{"formula": "BaGa₂Si₂Sr₂", "case": "slab cut parallel to the (010) plane, approximately 12 Å thick, indexed in the ordered unit cell, with Na on the outermost Ba sites", "xc": "r²SCAN", "calculated bandgap energy [eV]": 0.00}
{"formula": "CuMg₄Ni", "sg": "P4/mcc, No. 124", "xc": "DFT-LDA", "calculated bandgap energy [eV]": 0.00}
{"formula": "Ba₄Bi₄Ga₃In", "sg": "P3m1, No. 156", "xc": "r²SCAN", "calculated bandgap energy [eV]": 0.38}
{"formula": "TiNiAl2", "case": "(001) film, about 12 Å thick (on the ordered crystal's own axes)", "xc": "rMS-RPBEl", "calculated bandgap energy [eV]": 0.00}
{"formula": "C₂InNb₄P", "sg": "P6̄m2, No. 187", "case": "(112̄0)-oriented surface, slab thickness = 4.8 Å", "xc": "r²SCAN+SOC", "calculated bandgap energy [eV]": 0.00}
{"formula": "GeMgSr", "sg": "Pnma, No. 62", "case": "(001)-oriented surface, slab thickness = 16.9 Å", "xc": "HSE", "calculated bandgap energy [eV]": 0.26}
{"formula": "Ga₄GeSe₂Si", "sg": "I4̄, No. 82", "xc": "GW (G0W0 from r²SCAN)", "calculated bandgap energy [eV]": 1.69}
{"formula": "BCuHg₂S₄", "sg": "I4̄, No. 82", "case": "(100)-oriented surface, slab thickness = 13.6 Å", "xc": "SCAN+rVV10", "calculated bandgap energy [eV]": 0.52}